First-principles data

r2SCAN+rVV10 gives triclinic ZnPdGa2Te5 [No. 1] an enthalpy of formation of -0.39 eV per atom.
r2SCAN, without spin-orbit coupling, over all directions gives cubic CaCl2 [No. 225] an average electron effective mass of 0.83 m₀.
DFT (r2SCAN) gives orthorhombic K2ReCl2F4 [No. 36] a magnetization M of 0.00 μB/atom.
r2SCANh gives tetragonal NbO2 [No. 141] an enthalpy of formation of -2.71 eV per atom. As measured, NbO2 (I41/a) has a formation enthalpy of -796.2 kJ/mol (298 K).
hybrid DFT (HSE06) gives tetragonal MgSc4ON4 [No. 87] a calculated electronic band gap of 1.80 eV.
r2SCAN+rVV10 predicts that orthorhombic GeMoO5 [No. 62] has an average volume per atom of 13.6 Å³/atom.
DFT (r2SCAN) gives hexagonal CsBeVS3 [No. 194] an enthalpy of formation of -1.11 eV per atom.
DFT (r2SCAN) gives Mo3Cr [P4/nmm] a shear modulus of elasticity of 118 GPa and an elastic modulus (E) of 297 GPa.
the RPA on formation and cohesion (on r2SCAN's orbitals) predicts that orthorhombic SO2 [No. 41] has an E_f (RPA) of -1.07 eV per atom and an E_coh (RPA) of 3.62 eV per atom.
DFT (r2SCAN) gives cubic Laves phase ZrNi2 an enthalpy of formation of -0.39 eV per atom.
DFT (r2SCAN) gives triclinic TaNb2O5 [No. 1] an average volume per atom of 12.9 Å³/atom.
DFT (r2SCAN) predicts that orthorhombic MgFeGa [No. 63] has an average volume per atom of 15.5 Å³/atom.
r2SCAN+rVV10 gives monoclinic Cu2IrO4 [No. 10] an average volume per atom of 10.8 Å³/atom.
r2SCAN+U+rVV10 predicts that orthorhombic PbMnO(BO3) [No. 62] has a shear modulus of elasticity of 36.4 GPa and an elastic modulus (E) of 94.6 GPa.
r2SCAN+rVV10 gives PtO(SeO4) [C2/c] a calculated density of 7.57 g/cm3, an energy above the convex hull of competing phases of 166 meV/atom and an E_coh of 3.77 eV per atom.
r2SCAN+U gives Mg15Mo4O21 [C2/m] a calculated electronic band gap of 3.60 eV.
DFT (r2SCAN) predicts that orthorhombic MnFe4C3 [No. 63] has an average volume per atom of 9.4 Å³/atom.
r2SCAN+rVV10 gives triclinic Bi2SnO4 [No. 1] a calculated density of 8.30 g/cm3, an energy above the convex hull of competing phases of 76 meV/atom and an E_coh of 4.28 eV per atom.
r2SCAN+rVV10 gives hexagonal Nb2Te3 [No. 194] a calculated density of 7.57 g/cm3, an E_coh of 4.65 eV per atom and a D(EF) of 0.491 per eV per atom.
DFT (r2SCAN) gives cubic V6PS [No. 200] a calculated density of 6.36 g/cm3, an energy above the convex hull of competing phases of 109 meV/atom, an E_coh of 4.88 eV per atom and a D(EF) of 0.43 per eV per atom.
DFT (r2SCAN) predicts that cubic Ti3PbN [No. 221] has a magnetization M of 0.63 μB/atom.
DFT (r2SCAN) predicts that orthorhombic Ni3O4 [No. 65] has an enthalpy of formation of -1.12 eV per atom.
r2SCAN+rVV10 predicts that monoclinic WCu3As4 [No. 10] has an average volume per atom of 16.3 Å³/atom.
DFT (PBEsol) gives the (10-14) surface of Zr2Nb4Mn7 [R-3m] (no spin) a surface energy per unit area of 3.04 J m⁻².
r2SCAN+rVV10 fit to orders gives cubic CaCr2Se4 [No. 227] a width of the magnon spectrum from mapping the energies of magnetic orders onto a spin model of 93 meV, a θCW (fit to energies of magnetic configurations) of 368 K, a mean-field Curie temperature from energy mapping of 368 K and a Dsw (energy-mapping method) of 121 meV Å².
DFT (r2SCAN) predicts that tetragonal Ru3Si [No. 139] has an enthalpy of formation of -0.13 eV per atom.
DFT (r2SCAN) gives hexagonal Re4FeAlB2 [No. 187] an average volume per atom of 12.6 Å³/atom.
r2SCAN+rVV10 gives triclinic SiTeS4 [No. 2] a calculated density of 2.90 g/cm3, an energy above the convex hull of competing phases of 99 meV/atom and an E_coh of 3.55 eV per atom.
DFT (r2SCAN) predicts that trigonal GaGeO3 [No. 162] has a magnetization M of 0.00 μB/atom.
HSE06+D3 predicts that KMgZnSbTe [Pnma] has a calculated minimum vertical gap between the valence and conduction bands of 1.21 eV, a calculated density of 4.42 g/cm3 and an energy above the convex hull of competing phases of 30 meV/atom.
r2SCAN+U predicts that tetragonal CoPtGa2O6 [No. 142] has an average volume per atom of 10.6 Å³/atom.
r2SCAN+U predicts that monoclinic NiSc2O5 [No. 12] has a calculated minimum vertical gap between the valence and conduction bands of 1.10 eV.